{"formula": "Zr2TiSe6", "case": "two-dimensional crystal", "xc": "PET-MAD-S 1.6 (machine-learned potential)", "remark": "doubtful: the cell and its end members may not have kept one structure", "mixing energy relative to isostructural TiSe2 and ZrSe2 sheets [meV/atom]": 19.29}
{"formula": "ZrTi2Se6", "case": "two-dimensional crystal", "xc": "DFT-r2SCAN", "remark": "doubtful: the cell and its end members may not have kept one structure", "mixing energy relative to isostructural TiSe2 and ZrSe2 sheets [meV/atom]": 16.46}